Calculated properties

| Compound | System | Theory | Remark | IR intensity per cell from the dynamic dipole normal to the surface [km/mol] |
|---|---|---|---|---|
| α-cristobalite SiO2(101) slab bearing 4.9 single silanols (≡Si-OH) per square nanometer of surface | band of the antisymmetric deformation of CH3 bonded to N (the higher in wavenumber of 2 such; one mode per cell) at the reacting site before the step O-Hf(NEtMe)(OH)2* + H2O → O-Hf(OH)3* + HNEtMe (earlier: Hf(NEtMe)4 binds at O-H and loses NEtMe as HNEtMe, then H2O replaces the grafted group's NEtMe with OH, releasing HNEtMe (twice)), A_cell = 1.6 nm² | DFT (PBEsol) | not checked against measurements | 7.3 |